First-principles data

According to optB86b-vdW, ZrSSe on ZrS2 with the Se plane at the interface (Se-Zr-S upward), sliding from AbC AbC to AbC BcA stacking (stacking listed bottom to top, anions in uppercase, layers strained to a common in-plane lattice constant) (remark: not checked against measurements) has a lattice constant of 3.680 Å, a change in the electrostatic potential step (vacuum above minus below) of 39.6 mV and a switchable 2D polarization (half the magnitude of the change in the vertical dipole per area) of 0.175 pC/m.
At the r2SCAN+rVV10 level, a bilayer of MoSiGeN4 (N-Ge-N-Mo-N-Si-N from the bottom) on MoSiGeN4 (N-Si-N-Mo-N-Ge-N from the bottom) sliding from AbBcBbA BcCaCcB to AbBcBbA CaAbAaC stacking (stacking listed bottom to top, anions in uppercase) (remark: not checked against measurements) shows a lattice constant (fixed at the lone layer's) of 2.942 Å, a magnitude of the electrostatic potential step across a lone MoSiGeN4 layer on this lattice of 0.527 V, a change in the electrostatic potential step (vacuum above minus below) of -179.4 mV, a switchable 2D polarization (half the magnitude of the change in the vertical dipole per area) of 0.794 pC/m, an interlayer binding energy of 27.01 meV/Å² and a sliding barrier of 15.27 meV per unit cell.
At the LDA level, a bilayer of PtSSe (Se-Pt-S from the bottom) on PtSSe (S-Pt-Se from the bottom) sliding from AbC AbC to AbC BcA stacking (stacking listed bottom to top, anions in uppercase) (remark: not checked against measurements) shows a lattice constant (fixed at the lone layer's) of 3.596 Å, a sliding barrier (out of AbC AbC stacking) of 50.06 meV per unit cell, a sliding barrier per area (out of AbC AbC stacking) of 4.470 meV/Å², a sliding barrier (out of AbC BcA stacking) of 11.77 meV per unit cell and a peak interlayer shear stress (out of AbC AbC stacking) of 1173 MPa.
At the rev-vdW-DF2 level, a 3-layer stack of α-In2Se3-type In2S3 (fourfold side down) in AbBcA BcCaB CaAbC stacking (sites lettered from the bottom, anions in capitals) (remark: not checked against measurements) shows a lattice constant (fixed at the lone layer's) of 3.891 Å.
At the LDA level, a single CuInP2S6-type layer of AgSbP2Se6 (relaxed from a polar start, dipole down) (remark: not checked against measurements) shows a lattice constant of 6.476 Å, a thickness between its outer atomic planes of 3.45 Å, an out-of-plane 2D polarization (positive upward) of 2.38 pC/m and an electrostatic potential step (vacuum above minus below) of 0.268 V.